Simulation summary

tetragonal CrMnV4 [No. 123], neutral vanadium vacancy (next to 1 Cr, 4 Mn and 9 V), 24-atom cell / DFT (LDA) / density of states within about 0.4 eV of the Fermi energy 1.112 states/eV per atom
CrCs2F6, thin (110)-oriented layer, about 13 Å thick, with H for the outermost F / DFT-r2SCAN (remark: doubtful: the smearing may have much effect on the result) / ionisation energy 5.70 eV
cubic AlY2Zn(110) surface [No. 225], 12.6 Å film / mBEEF / workfunction 3.75 eV
orthorhombic ordered Ta0.25Nb0.75Pt2 [No. 71] / PET-OMat-S (machine-learned potential) (remark: doubtful: the cell and its end members may not have kept one structure) / TaPt2–NbPt2 mixing energy (I4/mmm endmembers as reference) -0.820 meV/atom
FePtPdNi5 [P4/mmm], neutral Fe-on-Pt antisite, 32-atom cell, from the pure elements / DFT-r2SCAN / defect formation energy -0.20 eV
hexagonal IrMg3Pt2Y3(10-10) surface [No. 189], 6.3 Å film / SG4 (remark: doubtful) / density of states within about 0.2 eV of the Fermi energy 0.690 states/eV per atom
orthorhombic zirconium monogermanide(010) surface [No. 63], 5.0 Å film / DFT-PBEsol / surface energy γ 1.49 J/m²
rhombohedral Al6AuGe4La2(10-11) surface [No. 166], 3.7 Å film / r2SCAN+SOC / workfunction 4.22 eV